First-principles data

Calculations on Rb<sub>2</sub>LiCl<sub>3</sub> [Cmcm, no. 63] with AFQMC on cohesion (with the RPA's size correction) yield an AFQMC cohesive energy of 3.41 eV/atom and a correlation fraction of the cohesive energy (E<sub>coh</sub>^corr/E<sub>coh</sub>) of 25 %.

Calculations on CaO<sub>3</sub> [Aea2, no. 41] with AFQMC on cohesion (with the RPA's size correction) yield an AFQMC cohesive energy of 4.05 eV/atom and a correlation fraction of the cohesive energy (E<sub>coh</sub>^corr/E<sub>coh</sub>) of 53 %.

Calculations on delafossite AgInO2 [R-3m] with AFQMC on cohesion (with the RPA's size correction) yield an AFQMC cohesive energy of 3.99 eV/atom and a correlation fraction of the cohesive energy (E<sub>coh</sub>^corr/E<sub>coh</sub>) of 50 %.

Calculations on T2-MgAl<sub>2</sub>C<sub>2</sub> [P-3m1, no. 164] with AFQMC on cohesion (with the RPA's size correction) yield an AFQMC cohesive energy of 4.96 eV/atom and a correlation fraction of the cohesive energy (E<sub>coh</sub>^corr/E<sub>coh</sub>) of 34 %.